Simulation summary

At the ωB97M-V/SMD//B3LYP-D4 level, aqueous-phase scission of the silicon–oxygen bond in SiF₃-OSiH₃ (a molecular model for SiO₂) by H₂SO₄ (microsolvated by 3 additional H2O, c(preassociated etchant) = 1 mol/L, associative path) (remark: this method missed its lab check; the change with temperature is unreliable) shows a Gibbs energy barrier at 80 °C (largest rise from the reactants or any minimum reached first) of 76.2 kJ/mol, a log10 of the Eyring rate per bond in s⁻¹ (80 °C, 1 mol/L of preassociated etchant) of 1.6, a Gibbs energy barrier at 160 °C (largest rise from the reactants or any minimum reached first) of 91.4 kJ/mol and a log10 of the Eyring rate per bond in s⁻¹ (160 °C, 1 mol/L of preassociated etchant) of 1.9. At the HSE06 on r2SCAN geometries level, an O atom (bonded to 2 In and 1 Ga; 3.32 Å from the defect) at interstitial H (charge -1; as H on metal; nearest metals In at 1.8 Å, Ga at 2.7 Å, In at 2.8 Å, Ga at 2.9 Å and Ga at 3.1 Å) in non-crystalline In-Ga oxide of metal composition In:Ga = 1:1 (remark: such values missed their lab check; a learned potential made the glass; usually not the lowest form at this charge) shows a quadrupole coupling C_Q of ¹⁷O of 5.82 MHz. At the PBEsol ΔSCF on r2SCAN+rVV10 geometries level, a Ga atom (in C2H6Ga; bonded to 2 C, and to As of the surface) of reacted GaMe3 (split into C2H6Ga (on As) and CH3 (on Ga)) on clean GaAs(110) surface (surface coverage 0.74 nm⁻²) (remark: its lab check passed, but had no case like this; other products may be lower) shows a core-level Ga 2p3/2 binding-energy shift (relative to the substrate's own line) of 0.52 eV. According to r2SCAN + T-matrix and Boltzmann transport, N at an interstitial site in alpha-Al₂O₃ (R3̄c) (q = -3, without phonon-carrier scattering, orientational average) (remark: this method missed its lab check on dopants that give free carriers; the defect's scattering is probably a little low) has a threshold defect concentration (lowering the lattice thermal conductivity at 300 K by 10%) of 2.2e+19 cm⁻³ and a threshold defect concentration (lowering the lattice thermal conductivity at 300 K by 50%) of 4e+20 cm⁻³.